Computed values

We ran DFT (r2SCAN) on CuPt-ordered InGaP2 (R3m) and found that its implicit (volume expansion) part of the temperature derivative of the energy gap at 300 K is -0.07 meV/K, its thermal-expansion term of the zero-point band-gap renormalisation is -23 meV and its thermal expansion contribution to the band gap renormalization at 300 K (including zero-point expansion) is -31 meV.

When pseudocubic Si3P4 (P-43m) is calculated with DFT (r2SCAN), the calculated bandgap is 0.6 eV.

We ran r²SCAN+U on orthorhombic Ba1 Co1 O6 Se2 (Pnma) and found that its net magnetic moment μ is 0.0 μB per atom.

When cubic Rh1 S1 Sb1 (P213) is calculated with DFT (r2SCAN), the elastic constant C11 is 269 GPa, the elastic constant C12 is 62.2 GPa and the elastic constant C44 is 68.6 GPa.

We ran DFT (r2SCAN) on orthorhombic Al1 Ca2 F7 (Pnma) and found that its calculated bandgap is 8.2 eV.

We ran DFT (r2SCAN) on yttrium zirconate pyrochlore and found that its NN Zr–O separation is 2.08 Å and its NN Y–O separation is 2.27 Å.

When Y5Mo2O12 (Pmn21) is calculated with hybrid DFT (HSE06), the ε∞ is 4.45, the refractive index n is 2.11, the n_max − n_min is 0.319, the sub-bandgap reflectance is 0.127 and the high-frequency polarizability α∞ is 32.2 Å³ per formula unit.

When K2CaMgSb2 (P-4m2) (at 600 K) is calculated with r²SCAN+rVV10, the 100 × F_cubic/F_harmonic at classical thermal displacements is 28, the percentage contribution of four-phonon processes to the scattering of heat-carrying phonons is 17 and the coherence contribution to lattice thermal conductivity in percent is 10.

We ran DFT (r2SCAN) on tetragonal Ba2 Hf2 O7 Sr1 (I4/mmm) and found that its static k value is 76.

When orthorhombic Cs1 In3 O5 (Pnma) is calculated with DFT (r2SCAN), the highest lattice vibrational frequency is 639 cm-1, the mean phonon frequency is 283 cm-1, the Debye temperature θD from the average phonon frequency is 543 K, the largest phonon DOS gap is 0 cm-1, the ZPE is 52.6 meV per atom and the specific heat cv at 298 K is 0.334 J g⁻¹ K⁻¹.

We ran r²SCAN+rVV10 on trigonal Ni(BrO4)2·6H2O (P-3) (remark: without LO-TO splitting) and found that its top zone-centre optical mode is 3661 cm-1.

When rhombohedral Hg5 Se1 Te4 (R3m) is calculated with HSE06+SOC, the intrinsic carrier concentration at 300 K is 2e+18 per cm³, the intrinsic carrier concentration at 600 K is 6.9e+18 per cm³ and the intrinsic carrier concentration at 900 K is 1.5e+19 per cm³.

When trigonal Ba3 Mn1 O9 Sn2 (P-3m1) is calculated with r²SCAN+U, the root-mean-square displacement of barium along the c axis at 298 K is 0.068 Å, the rms displacement of Ba perpendicular to c at 298 K is 0.068 Å, the root-mean-square displacement of manganese along the c axis at 298 K is 0.054 Å, the rms displacement of Mn perpendicular to c at 298 K is 0.053 Å, the root-mean-square displacement of tin along the c axis at 298 K is 0.050 Å and the rms displacement of Sn perpendicular to c at 298 K is 0.050 Å.

When tetragonal O6 Rh1 Sb1 Sn1 (P42nm) is calculated with r²SCAN+SOC (remark: The undoped crystal's own electrons and holes change the coefficient by 10 μV/K or more up to 10¹⁸ per cm³ at 900 K, and the second set's often at heavier doping and lower temperature too. Those values hang on the gap, and on giving electrons and holes the same relaxation time. r2SCAN usually makes a gap too narrow. HSE06 gives these bands a gap of 2.64 eV; The holes are so heavy that they may hop rather than move in bands, which the calculation assumes), the thermoelectric power of the undoped crystal at 900 K with density-of-states scattering is -697 μV/K.

We ran DFT (r2SCAN) on InIrO4 (P21/c) and found that its RMS atomic displacement (In, a axis, 298 K) is 0.073 Å, its rms vibrational amplitude of In in the b direction at 298 K is 0.071 Å, its root-mean-square displacement of indium along the c axis at 298 K is 0.065 Å, its RMS atomic displacement (Ir, a axis, 298 K) is 0.051 Å, its rms vibrational amplitude of Ir in the b direction at 298 K is 0.049 Å and its root-mean-square displacement of iridium along the c axis at 298 K is 0.047 Å.

When cubic B1 Mg1 O3 Rb1 (P213) (at T = 300 K) is calculated with DFT (r2SCAN), the heat-carrier mean free path (median) is 23 nm, the median heat-carrier speed is 2.5 km/s and the thermal-conductivity-weighted median phonon lifetime is 7.2 ps.